DFT-HSE06 run on BaAlGeF (P4/nmm), (101) surface, 11.6 Å film finished: calculated direct band gap = 0.211 eV
DFT-r2SCAN run on NiAg2CuO4 (P2/m, #10), neutral native Cu interstitial, 32-atom simulation cell finished: largest displacement of a host atom = 1.135 Å
optPBE-vdW run on Hf2ZrAl (P4/mmm, #123), neutral Hf-on-Zr antisite defect, 32-atom simulation cell finished: density of states within about 0.4 eV of the Fermi energy = 0.817 states/eV per atom
DFT-PBEsol run on Sr3CaO4 (Pm-3m, #221) finished: conduction-band effective mass = 0.52 mₑ
DFT-PBEsol run on MoAl5 (C2/c), Au substituting for Al (next to 10 Al and 2 Mo), 1 in 30 finished: density of states within about 0.4 eV of the Fermi energy = 0.212 states/eV per atom
DFT-HSE06 run on RuSn2 (I4/mcm, #140), (100)-oriented surface, t_film = 15.9 Å finished: calculated band-gap energy = 0.0 eV
SCAN+rVV10 run on CoNi4Al5 (C2/m) (remark: doubtful: it includes the strain energy of another functional's geometry) finished: formation energy = -0.7 eV per atom
DFT-PBEsol run on HfTi4N4 (I4/m, #87) finished: atomic volume = 11 Å3/atom
r²SCAN+SOC run on MgCu3Ga2 (P6_3/mmc, #194) finished: density of states within about 0.4 eV of the Fermi energy = 0.272 states/eV per atom
MS-PBEl run on PtGaSi, (101) surface slab, thickness: approx. 10 Å, indexing: ordered cell finished: WF = 4.7 eV
PET-MAD-S 1.6 (machine-learned potential) run on BaMg4Ge3 (P4/mmm, #123), neutral native Ba interstitial, relative to the pure elements, supercell of 32 atoms finished: defect formation energy = 2.0 eV
optB88-vdW run on B2 IrAl (Pm-3m, #221), Bi on the Al site, 1 out of 16 finished: density of states within about 0.4 eV of the Fermi energy = 0.508 states/eV per atom
BEEF-vdW run on Mg4Pd2GaAl (P-6m2, #187), (11-20)-oriented surface, t_film = 8.8 Å finished: WF = 4.3 eV
DFT-r2SCAN run on Ag8Ge (I4/mmm, #139) finished: unit-cell parameter a = 8.713 Å, c lattice constant = 4.101 Å, mass density = 9.980 g/cm3, average nearest-neighbor distance ⟨dNN⟩ = 2.900 Å, separation of the closest pair of atoms = 2.899 Å
DFT-r2SCAN run on SrZn2F6 (C2/m, #12), (010)-oriented surface, t_film = 8.0 Å finished: E_surf = 0.5 J m⁻²
DFT-HSE06 run on Sc4Hf3ZrN8 (R-3m, #166), P on the N site (next to 2 Hf, 3 Sc and 1 Zr), 1 out of 16 finished: density of states within about 0.4 eV of the Fermi energy = 0.196 states/eV per atom
DFT-HSE06 run on Ga4SbAs3 (Cm, #8) finished: calculated band-gap energy = 0.5 eV; vs measured: GaAs0.75Sb0.25 (alloy, F-43m): band gap = 1.08 eV (film, 300 K, photoemission)
DFT-r2SCAN run on Sr2CaLaIr (P4/mmm), neutral Ir vacancy, 30-atom cell finished: mean radial shift ⟨Δr⟩ of the defect's first neighbours (negative if inward) = 0.083 Å, largest displacement of a host atom = 0.158 Å
DFT-r2SCAN run on MnRh2Ga (P4/mmm), Li substituting for Ga, 1 in 8 finished: unit-cell parameter a = 4.240 Å, c lattice constant = 3.029 Å, avg. dopant–NN distance (8 neighbors) = 2.637 Å, change in cell volume per atom = -0.544 %
BEEF-vdW run on Cs2PoI6 (Fm-3m, #225), Bi on the Po site, 1 out of 4 (remark: doubtful: the moment doesn't fit the electron count, so bands are partly filled on this k-mesh) finished: cell spin magnetic moment = 0.690 Bohr magnetons, highest spin moment of any atom = 0.048 Bohr magnetons
DFT-r2SCAN run on Ca3Ga2O6 (I4/mmm) finished: atomic volume = 12 Å3/atom
DFT-HSE06 run on In2GaP3 (P-4m2), neutral Ga vacancy, 24-atom cell (remark: doubtful) finished: cell spin magnetic moment = 0.250 Bohr magnetons, highest spin moment of any atom = 0.124 Bohr magnetons
DFT-HSE06 run on Nb3Si2 (P4/mbm), Pb substituting for Nb (6-fold site), 1 in 18 (remark: doubtful: it includes the strain energy of another functional's geometry) finished: ΔE_sub = 5.0 eV
DFT-r2SCAN run on Y5Cu4Ga (P4/mmm, #123), Si on the Ga site, 1 out of 4 finished: ΔE_sub = 0.1 eV
B3LYP run on Ge3Bi11SeTe21 (P31m, #157) finished: highest spin moment of any atom = 0.167 Bohr magnetons
DFT-HSE06 run on MgZr2Mo (P4/mmm, #123), neutral Mo-on-Mg antisite defect, relative to the pure elements, supercell of 32 atoms (remark: doubtful: it includes the strain energy of another functional's geometry) finished: defect formation energy = 1.0 eV
DFT-PBEsol run on Na2MnTeO6 (R3, #146), vanadium on the Mn site, 1 out of 4 (remark: doubtful: the moment doesn't fit the electron count, so bands are partly filled on this k-mesh) finished: cell spin magnetic moment = 9.778 Bohr magnetons, highest spin moment of any atom = 2.471 Bohr magnetons
DFT-r2SCAN run on Rb2Te5 (C2/m, #12), neutral native Rb interstitial, 28-atom supercell, Rb-rich conditions (remark: doubtful) finished: defect formation energy = -0.4 eV
r²SCAN+SOC run on PuCoC2 (Amm2, #38) finished: density of states within about 0.2 eV of the Fermi energy = 0.628 states/eV per atom, highest spin moment of any atom = 4.600 Bohr magnetons, maximum on-site orbital magnetic moment (absolute value) = 1.555 Bohr magnetons
DFT-PBEsol run on CsMgBr3 (P6_3/mmc, #194) finished: atomic volume = 32 Å3/atom
GAM run on TiSnS3Se, neutral missing S atom (site 4 of 6) in a sheet, relative to the pure elements, supercell of 36 atoms (remark: doubtful: it includes the strain energy of another functional's geometry) finished: defect formation energy = 0.5 eV
DFT-r2SCAN run on HfZrTi2N4 (P4mm, #99), (110)-oriented surface, t_film = 4.4 Å finished: calculated band-gap energy = 0.0 eV